Computed values

LDA gives Nb₈V [I4/mmm, #139] an average DOS within approximately ±0.2 eV of the Fermi level of 1.454 states/eV per atom. LDA gives AuZn5 [P-62m] (-1.5% biaxial strain in the (0001) plane) an average DOS within approximately ±0.2 eV of the Fermi level of 0.219 states/eV per atom. MS2 gives AlLa2 [C2/c] an average DOS within approximately ±0.2 eV of the Fermi level of 1.123 states/eV per atom. AM05 predicts that Hf₂Al [P6₃/mmc, #194] has an average DOS within approximately ±0.2 eV of the Fermi level of 0.841 states/eV per atom. PBEsol gives AuBiTe₂ [R3̄m, #166] (lattice parameters set to InBiTe₂ values) an average DOS within approximately ±0.2 eV of the Fermi level of 0.466 states/eV per atom and an average Fermi velocity of 7.052 10⁵ m/s. rVV10 gives Rh₅Zn [P4/mmm, #123] (biaxial ε∥ = +2.4%, (001) plane) an average DOS within approximately ±0.2 eV of the Fermi level of 1.485 states/eV per atom, a total energy per atom referenced to zero strain of 13.15 meV per atom and a mean biaxial stress (tension positive) of 5.668 GPa. LDA predicts that MgYIr₂Ge₂ [P3̄m1, #164] has an average DOS within approximately ±0.2 eV of the Fermi level of 0.440 states/eV per atom. SCAN predicts that GaO [P63mc] has an average DOS within approximately ±0.2 eV of the Fermi level of 0.347 states/eV per atom, an average Fermi velocity of 5.447 10⁵ m/s and a relative energy vs. the Immm polymorph of 626.1 meV per atom. MS2 gives YHfPt₄Ge₂ [P6̄m2, #187] an average DOS within approximately ±0.2 eV of the Fermi level of 0.190 states/eV per atom. HSE12s gives ZrIr₂Ga [I4/mmm, #139] (lattice parameters set to TiIr₂Ga values) an average DOS within approximately ±0.2 eV of the Fermi level of 0.167 states/eV per atom and an average Fermi velocity of 10.59 10⁵ m/s. r²SCAN+SOC gives AuCu₂Zn [P4/mmm, #123] an average DOS within approximately ±0.2 eV of the Fermi level of 0.286 states/eV per atom and an average Fermi velocity of 9.354 10⁵ m/s. HISS predicts that Sr2Ru2NiIrAs4 [C222] (-2.4% biaxial strain in the (010) plane) has an average DOS within approximately ±0.2 eV of the Fermi level of 0.271 states/eV per atom, a total energy per atom referenced to zero strain of 15.56 meV per atom and a mean biaxial stress (tension positive) of -5.541 GPa. TPSS gives Co₂Pt₂IrAl [P4mm, #99] an average DOS within approximately ±0.2 eV of the Fermi level of 0.991 states/eV per atom, a spin polarization near EF of -46.73 % and a largest single-site spin moment (m_max) of 1.932 Bohr magnetons. HISS+SOC predicts that C15 NbCr₂ (+1.6% [001] uniaxial strain, lateral dimensions fixed) has an average DOS within approximately ±0.2 eV of the Fermi level of 0.574 states/eV per atom, a total energy per atom referenced to zero strain of 2.638 meV per atom and a uniaxial stress (+ tensile, − compressive) of 3.910 GPa. PBEsol predicts that Ru₂NiAl₃ [P3̄m1, #164] ((0001)-plane biaxial strain: +4.5%, cell clamped out of plane) has an average DOS within approximately ±0.2 eV of the Fermi level of 0.262 states/eV per atom, a total energy per atom referenced to zero strain of 70.12 meV per atom and a mean biaxial stress (tension positive) of 17.68 GPa. rev-vdW-DF2 predicts that Sr₃InO [Pm3̄m, #221] (biaxial ε∥ = -1%, (001) plane) has an average DOS within approximately ±0.2 eV of the Fermi level of 0.953 states/eV per atom, a total energy per atom referenced to zero strain of 0.832 meV per atom and a mean biaxial stress (tension positive) of -0.500 GPa.